{"compound": "CdGa2", "space_group": "I41/amd", "method": "SCAN+rVV10", "density of states N(E) averaged over approximately E_F ± 0.4 eV [states/eV per atom]": 0.373}
{"compound": "CdS", "space_group": "P42/mnm", "method": "HSE", "computed lowest direct bandgap [eV]": 2.295, "experiment": "CdS (greenockite, P63mc): band gap = 2.4 eV"}
{"compound": "Cs6AgAuO2", "space_group": "P-6m2", "method": "GGA-PBEsol", "volume [Å³/atom]": 37.0}
{"compound": "Sr2CdC3N6", "space_group": "C2/m", "method": "PET-OMAD-S (machine-learned potential)", "volume [Å³/atom]": 15.4}
{"compound": "NbW3", "space_group": "Immm", "method": "mBEEF", "volume [Å³/atom]": 15.9}
{"compound": "HfIr2Ga", "space_group": "I4/mmm", "method": "GGA-PBEsol", "volume [Å³/atom]": 15.4}
{"compound": "Cr2InB2", "space_group": "Cmmm", "method": "GGA-PBEsol", "density of states N(E) averaged over approximately E_F ± 0.2 eV [states/eV per atom]": 0.715, "isotropic shear modulus μ (Hill approximation) [GPa]": 97.47, "Young's modulus (Voigt–Reuss–Hill average) [GPa]": 251.1, "ν_H": 0.288, "longitudinal wave speed c_L in a polycrystal [km/s]": 6.581, "polycrystalline transverse sound velocity [km/s]": 3.591}
{"compound": "Ti2C", "space_group": "Cmcm", "method": "r²SCAN", "volume [Å³/atom]": 13.1}
{"compound": "Pb2CdSn3Se6", "space_group": "C2/m", "method": "GGA-PBEsol", "remark": "without LO-TO splitting", "highest Γ-point phonon frequency [cm⁻¹]": 151}
{"compound": "BeZnTe2", "space_group": "R3m", "system": "+1.5% biaxial strain in the (0001) plane", "method": "PET-OMAD-S (machine-learned potential)", "volume [Å³/atom]": 25.6}
{"compound": "Ta4GeSi7", "space_group": "Pmm2", "system": "on the lattice of W4GeSi7", "method": "r²SCAN", "ρ(300 K) [μΩ-cm]": 8.4}
{"compound": "ZrSn2S3Se3", "space_group": "P3m1", "method": "evGW0@r2SCAN", "computed E_gap [eV]": 1.47}
{"compound": "CuAl2Se3I", "space_group": "Cm", "system": "at 8 GPa", "method": "HSE", "computed E_gap [eV]": 2.35}
{"compound": "Sr3Al", "space_group": "P4/mmm", "method": "PET-OMAD-S (machine-learned potential)", "lowest optical phonon frequency at Γ (imaginary shown as negative) [cm⁻¹]": 56.52}
{"compound": "CdMg3Se3Te", "space_group": "R3m", "method": "revTPSS", "volume [Å³/atom]": 28.8}
{"compound": "KRbSnCl6", "space_group": "P3m1", "method": "SOGGA", "remark": "doubtful: the cell and its end members may not have kept one structure", "enthalpy of mixing ΔH_mix from the P-3m1 end members Rb2SnCl6 and K2SnCl6 [meV atom⁻¹]": 0.040}